| formula | symmetry | case | functional | remark | result |
|---|---|---|---|---|---|
| KSnF3 | R-3 | (10-11) surface, slab thickness = 5.3 Å | PBEsol | - | surface energy 0.26 J/m² |
| GeS2 | I-42d | I substituting for S, 1 in 20 | DD-r2SCANH | - | theoretical E_gap (HOMO-LUMO) 1.871 eV; total spin moment per cell 1 Bohr magnetons; maximum local spin moment 0.233 Bohr magnetons |
| kesterite-type Cu2ZnSnS4 | - | - | HSE06 | - | theoretical widest gap in the density of states around EF 1.429 eV; theoretical E_gap (HOMO-LUMO) 1.429 eV |
| PdAu2Sn3 | R-3c | palladium-site silver, 1 out of 4 | r2SCAN | - | substitution energy E_sub 1.14 eV |
| La2IrIn8 | Cmmm | lanthanum-site strontium, 1 out of 6 | r2SCAN+SOC | - | density of electronic states g(E) within roughly 0.4 eV on either side of the Fermi level 0.388 states/eV per atom |
| Ge2Si | P-3m1 | neutral germanium monovacancy (next to 3 Ge and 1 Si), supercell of 24 atoms | r2SCAN | - | total spin moment per cell 0.000 Bohr magnetons; maximum local spin moment 0.074 Bohr magnetons |
| Pt7Ag2 | P-31m | Pd substituting for Pt (next to 6 Ag and 6 Pt), 1 in 21 | HSE06 | - | density of electronic states g(E) within roughly 0.4 eV on either side of the Fermi level 0.727 states/eV per atom |
| YCuSTe | P21/c | (100) surface, slab thickness = 12.4 Å | r2SCAN | - | ionization potential 4.40 eV |
| Ca3Mg3In8 | C2/m | neutral calcium monovacancy (17-fold site), vs. pure elements, 28 atoms/cell | r2SCAN+SOC | doubtful: it includes the strain energy of another functional's geometry | energy of formation 1.97 eV |
| Ti2TaZn | P4/mmm | (110) surface, slab thickness = 6.8 Å | AM05 | doubtful: the cells may differ in a second way, such as a distortion that only some of them made, so their differences needn't come from the stated change | density of electronic states g(E) within roughly 0.2 eV on either side of the Fermi level 1.295 states/eV per atom |
| Mg3YCu8 | Cm | Ag substituting for Cu (site 1 of 4), 1 in 24 | BEEF-vdW | doubtful: it includes the strain energy of another functional's geometry | substitution energy E_sub 0.27 eV |
| Y4Sc3InN8 | R3m | neutral scandium monovacancy (site 3 of 3), supercell of 48 atoms | r2SCAN+rVV10 | doubtful: the moment doesn't fit the electron count, so bands are partly filled on this k-mesh | total spin moment per cell 2.625 Bohr magnetons; maximum local spin moment 0.343 Bohr magnetons |
| Ti2AlC MAX phase | P63/mmc | - | r2SCAN | - | atomic volume 13.9 Å^3/atom |
| MnFe3Ni | R3m | (11-20) surface, 4.8 Å film | r2SCAN | doubtful | electron work function 4.05 eV |
| Zr5Al3 | I4/mcm | (101) surface, slab thickness = 4.8 Å | r2SCAN | - | mean nearest-neighbour distance 2.801 angstrom; extent of the slab's atomic coordinates along the surface normal 3.460 angstrom; smallest interatomic separation 2.729 angstrom |
| Ba3La4O9 | R3 | S substituting for O (site 3 of 3), 1 in 18 | r2SCAN | - | substitution energy E_sub 1.63 eV |
| half-Heusler TiPtGe | - | platinum-site scandium, 1 out of 8 | r2SCAN | - | a-axis lattice constant 6.017 angstrom; average distance from the dopant site to its 8 nearest neighbors 2.702 angstrom; relative change in mean atomic volume 3.416 % |
| titanite-type CaGe2O5 | C2/c | germanium-site bismuth (4-fold site), 1 out of 8 | SOGGA11 | doubtful: the moment doesn't fit the electron count, so bands are partly filled on this k-mesh | total spin moment per cell 0.781 Bohr magnetons; maximum local spin moment 0.134 Bohr magnetons |
| Cd3ZnS3Se | Cm | (010) surface, slab thickness = 10.2 Å | HSE06 | - | ionization potential 6.53 eV |
| YNbSn | P4/nmm | neutral tin monovacancy, supercell of 24 atoms | r2SCAN | - | density of electronic states g(E) within roughly 0.4 eV on either side of the Fermi level 0.875 states/eV per atom |
| HfCu2In | Fm-3m | - | PBEsol | - | density of electronic states g(E) within roughly 0.2 eV on either side of the Fermi level 0.323 states/eV per atom; Fermi-surface average of vF 7.277 10⁵ m/s |
| inverse Heusler Fe2CoGe | - | (110) surface, slab thickness = 6.0 Å | HSE06 | - | electron work function 4.56 eV |
| TiSn4S9Se | P1 | - | CAM-B3LYP | - | theoretical widest gap in the density of states around EF 3.356 eV; theoretical E_gap (HOMO-LUMO) 3.356 eV |
| Ca3Ni2Ga3 | C2/m | - | MACE-MPA-0 (machine-learned potential) | - | Hill shear modulus 24.17 GPa; Young's modulus (Voigt–Reuss–Hill average) 60.89 GPa; Poisson's ratio (Hill) 0.260; aggregate compressional wave velocity VP 4.194 km s⁻¹; transverse sound velocity vt of the polycrystalline aggregate 2.390 km s⁻¹; θD from the mean sound velocity 282.6 K |